Task: estimate the r2SCAN result for RuPtAgAl in No. 216.
Answer: volume 14.8 Å³/atom

Q: What does SevenNet-0 (machine-learned potential) give for cobalt aluminide (CoAl) in No. 8?
A: The volume is 12.2 Å³/atom.